Task: estimate the DFT (PBEsol) result for GaPt3Zn2Zr3 (Amm2, no. 38) (remark: doubtful: the cell and its end members may not have kept one structure).
Answer: mixing energy relative to ZrPtGa and ZrPtZn in the P-62m structure -1.124 meV per atom